Computed values

VASP (PBE, half hole) gives F–Si–Si–Br dimers at −1.5% strain a Si 2p shift of the right atom of 0.69 eV.